- clean surface of Al₂O₃ in the amorphous phase, surface Al atom (bonded to 4 O, and to F of the adsorbate; 2.4 Å below the adsorbate-free surface's top heavy atom) beside intact adsorbed HF, θ = 0.90 nm⁻²: r2SCAN ΔSCF on r2SCAN+rVV10 geometries (remark: its lab check passed, but had no case like this; one small patch, and a learned potential made the glass; at best metastable, as a reacted form is lower) ΔBE(Al 2p3/2) vs. the substrate peak 0.58 eV, initial-state term of ΔE_B(Al 2p3/2) relative to the substrate line 0.39 eV, Al 2p3/2 core-level shift from the substrate line (final-state part only) 0.19 eV